trigonal C5 Si4 Ti1 (space group P3m1) | DFT (PBEsol) | hole effective mass (harmonic mean over directions) 0.744 m₀ | GH 89.70 GPa | Young's modulus (Voigt–Reuss–Hill average) 235.3 GPa | elastic modulus C11 432.7 GPa | elastic modulus C12 112.8 GPa